Computed values

r²SCAN with HSE06 band edges gives substitutional Sm on the Ba site in tetragonal WBaO$_{4}$ (in the growth regime where the defect forms most readily) (remark: further charges may be stable) a midgap formation energy of -0.59 eV.
r²SCAN with HSE06 band edges predicts that Al on Ti's site in La2TiO5 (Pnma) (in the growth that favours it most) has a midgap formation energy of 0.19 eV.
r²SCAN with HSE06 band edges gives substitutional Al on the Hf site in ZrHf$_{3}$O$_{8}$ (I$\bar{4}$2m, no. 121) (lattice site 2a (0 0 0), growth environment most favourable for its incorporation) a midgap formation energy of 0.21 eV.
r²SCAN with HSE06 band edges predicts that Mg on Ga's site in LiGaSi2O6 (C2/c) (in the growth that favours it most) (remark: further charges may be stable; The perfect crystal gains by a distortion that a defect or a carrier set off in another calculation, so it is probably unstable at 0 K, and these numbers are for the undistorted form) has a midgap formation energy of -0.15 eV.
r²SCAN with HSE06 band edges predicts that Sn on Bi's site in Bi2Pt2O7 (Fd-3m) (in equilibrium with the phases into which the crystal would decompose) (remark: further charges may be stable) has a midgap formation energy of 0.85 eV.
r²SCAN with HSE06 band edges gives substitutional Pm on the In site in In$_{2}$BaO$_{4}$ (P2$_{1}$/c, no. 14) (Wyckoff position 4e (0.44, 0.25, 0.45), at the chemical potential limit most favorable to the defect) (remark: further charges may be stable) a midgap formation energy of 0.47 eV.
r²SCAN with HSE06 band edges predicts that Cu at an interstitial site in rhombohedral TiBaO$_{3}$ (in the growth regime where the defect forms most readily) (remark: further charges may be stable) has a midgap formation energy of 2.77 eV.
r²SCAN with HSE06 band edges predicts that substitutional Mn on the Zn site in ZnAgPO$_{4}$ (P2$_{1}$/c, no. 14) (in the growth regime where the defect forms most readily) (remark: further charges may be stable) has a midgap formation energy of 0.60 eV.
r²SCAN+rVV10 with HSE06 band edges predicts that Mn on Zn's site in ZnBeTe2 (Pmn21) (in the growth that favours it most) has a midgap formation energy of 0.22 eV.
r²SCAN with HSE06 band edges predicts that substitutional Nb on the Zr site in K2NiF4-type ZrBa$_{2}$O$_{4}$ (in the growth regime where the defect forms most readily) (remark: further charges may be stable) has a midgap formation energy of -1.53 eV.
r²SCAN with HSE06 band edges gives substitutional vanadium on the Si site in BaSi$_{2}$O$_{2}$N$_{2}$ (Pbcn, no. 60) (in the growth regime where the defect forms most readily) a midgap formation energy of 1.39 eV.
r²SCAN with HSE06 band edges predicts that N on O's site in monoclinic Y2O3 (C2/m) (site 2a at 0 0 0, in the growth that favours it most) has a midgap formation energy of 1.21 eV.